Computed values

r2SCAN predicts that Zr24RuW7N48 (space group Cm, No. 8) (species: N2, start: crystal) has a relative mass loss Δm/m0 on full N2 removal of 15.8 %.